| crystal | symmetry | case | method | remark | result |
|---|---|---|---|---|---|
| ZrNiGe | #129 | As substitutional on Ge, 1 out of 8 | HSE06 | - | average DOS within approximately ±0.4 eV of the Fermi level 0.327 states/eV per atom |
| Mn2FeGaC | P4/mmm | neutral Fe-on-Ga antisite, 30-atom cell | PBEsol+DMFT | - | long-time d-shell moment in the paramagnet (maximum over sites) 2.724 μB; max. instantaneous d moment 2.957 μB |
| ZrTe2 | #12 | - | LDA | - | compression modulus 73 GPa |
| Ta4ZnC2P | P-6m2 | In substituting for Zn, 1 in 4 | r2SCAN | - | cell parameter a 3.218 angstrom; unit cell dimension c 12.60 angstrom; average distance from the dopant site to its 6 nearest neighbors 2.918 angstrom; relative change in mean atomic volume 1.478 % |
| Fe3Si | Fm-3m | Pd substituting for Fe (next to 8 Fe), 16.7% Pd | LDA | - | average DOS within approximately ±0.4 eV of the Fermi level 1.027 states/eV per atom; DOS spin polarization near E_F -19.35 %; total magnetization of the cell 9.717 μB; maximum site-projected spin moment 1.921 μB |
| CaHgI2 | R-3m | (11-20) surface, 6.6 Å film | WC | - | calculated minimum direct band gap 2.734 eV |
| ZrTiAs2 | R3m | - | r2SCAN | - | cell parameter a 3.707 angstrom; unit cell dimension c 19.15 angstrom; density 6.315 g/cm3; average distance from each atom to its closest neighbor 2.620 angstrom; shortest nearest-neighbor distance 2.559 angstrom |
| Ni2AgZnF8 | #65 | neutral F-site vacancy (next to 1 Ag, 1 F and 2 Ni), calculated in a cell of 24 atoms | HSE06 | not the ground state | average DOS within approximately ±0.4 eV of the Fermi level 0.129 states/eV per atom; DOS spin polarization near E_F 55.17 %; total magnetization of the cell 7 μB; maximum site-projected spin moment 1.783 μB |